First-principles data

[r2SCAN] Al2Pd8S in No. 12: mean Bader charge (Pd) = -0.44 e, mean Bader charge (Al) = 1.94 e, mean Bader charge (S) = -0.38 e
[r2SCAN] B2CoFeY in No. 119 (remark: metallic, and in good metals electrons carry most of the heat): bulk over shear modulus = 1.46, longitudinal sound speed = 6.75 km/s, transverse sound speed = 4.04 km/s, mean sound speed = 4.47 km/s, Debye temperature = 581 K, minimum lattice thermal conductivity = 1.6 W/(m K)
[r2SCAN shifted to the HSE06 gap] H2PaSb in No. 166: calculated onset above band gap = 0.02 eV, onset of direct absorption at 10 per μm = 0.85 eV, direct absorption at 589 nm = 60 per μm, efficiency of an ideal solar cell 0.5 μm thick by direct absorption = 16.7 %
[r2SCAN+U] FeK2NaO3 in No. 67: mean electron mass = 0.62 electron masses